Calculated properties

ThNiAl [P-62m], (10-10) surface / RPA, on RPBE's structures / adsorption energy of H in the RPA: -0.75 eV
Co8Ni23In [P4/mmm] / r2SCAN meta-GGA (remark: the magnetic order is undecided) / net magnetic moment: 1.00 μB/atom
Zr2CuGe4 [Cmcm] / r2SCAN meta-GGA / theoretical band gap: 0.00 eV
In15GaSb16(010) slab [Cm] / r2SCAN+rVV10 / surface energy: 0.50 J/m2
CuAu-type NaBi / r2SCAN+rVV10 / bulk modulus: 34 GPa
monoclinic sodium nickel oxide(10-1) slab / r2SCAN+U+rVV10 / surface energy: 0.68 J/m2
La3PbC [Pm-3m], (211) surface / r2SCAN+rVV10 / surface energy: 1.07 J/m2
LuBi24Ga7O48 [Cm] / r2SCANh (remark: with spin-orbit coupling) / energy above competing phases: 93 meV/atom
Sc2NiGa3 [Cm] / r2SCAN meta-GGA / surface energy of the lowest termination of the easiest face: 1.43 J/m²
Cr2TeO6 [P42/mnm] / HSE06 (on a learned potential's structures, which DFT didn't relax again where its forces were small, with any size correction from that potential's own relaxations, and in HSE06's lattice) / migration barrier for interstitial Cu along the easiest path, by HSE06: 1.202 eV
Hf3Pd3Al2(010) slab [Cmcm] / r2SCAN meta-GGA / work function: 4.18 eV
Ba2ZnWO6 [Fm-3m] / HSE06 hybrid DFT / theoretical least direct gap: 4.56 eV